First-principles data

r2SCAN meta-GGA run on cubic Yb₂Pa₂O₇ in Fd3̄m finished: enthalpy of formation = -3.68 eV atom⁻¹
r²SCAN+rVV10 run on rhombohedral CsSc₄SiTe₄ in R3̄m finished: enthalpy of formation = -1.29 eV atom⁻¹
r2SCAN meta-GGA run on orthorhombic CsBa₃Ge₄ in Pmmn finished: enthalpy of formation = -0.57 eV atom⁻¹
r2SCAN meta-GGA run on YCoGeO5 in Pbam finished: enthalpy of formation = -2.38 eV atom⁻¹